{"compound": "HfNi2Si2", "space_group": "P4/nmm", "system": "neutral V_Ni defect (5-fold site), 40-atom supercell", "method": "r2SCAN", "mean density of states in a window of roughly ±0.4 eV centred on EF [states/eV per atom]": 0.455}
{"compound": "ZrMo3S6Te2", "space_group": "P3m1", "system": "neutral V_Mo defect (site 3 of 3), pure-element reservoirs, 36-atom supercell", "method": "PET-OMat-S (machine-learned potential)", "remark": "doubtful: it includes the strain energy of another functional's geometry", "E_f [eV]": 3.6}
{"compound": "Ni2AgIn2(11-20)", "space_group": "P3m1", "system": "film thickness 4.3 Å", "method": "PBEsol", "surface energy γ [J/m^2]": 1.1}
{"compound": "Ag4Zn2Sn2S2Te5I", "space_group": "P1", "system": "far pair", "method": "MACE-MPA-0 (machine-learned potential)", "binding energy Eb of the defect pair (negative for attraction) [eV]": 0.011}
{"compound": "Y4Al3GaO12", "space_group": "P-1", "method": "r2SCAN", "remark": "doubtful", "reciprocal of the direction-averaged inverse hole effective mass [mₑ]": 1.167}
{"compound": "HfSHBr", "space_group": "R3m", "method": "rev-vdW-DF2", "calculated Eg [eV]": 2.2}
{"compound": "Mg5SeS3Te", "space_group": "Cm", "method": "HSE06", "mean bond length at the Se site for 6-fold coordination [angstrom]": 2.732, "mean bond length at the S site for 6-fold coordination [angstrom]": 2.661}
{"compound": "TaNbNi(010)", "space_group": "Fddd", "system": "film thickness 6.3 Å", "method": "PBEsol", "mean density of states in a window of roughly ±0.2 eV centred on EF [states/eV per atom]": 1.179}
{"compound": "Cu2SiS3", "space_group": "Imm2", "method": "PET-OMat-S+D3(BJ) (machine-learned potential)", "remark": "without LO-TO splitting", "highest optical phonon frequency at Γ [cm-1]": 558}
{"compound": "Ba3Sc2O7", "space_group": "I4/mmm", "system": "neutral V_O defect (site 3 of 3), pure-element reservoirs, 24-atom supercell", "method": "r2SCAN", "E_f [eV]": -0.2}
{"compound": "TaW6Al", "space_group": "P4/mmm", "system": "neutral V_W defect (site 1 of 3), pure-element reservoirs, 32-atom supercell", "method": "r2SCAN", "E_f [eV]": 2.6}
{"compound": "HfTiSn", "space_group": "P-62m", "method": "r2SCAN", "mean density of states in a window of roughly ±0.4 eV centred on EF [states/eV per atom]": 0.622}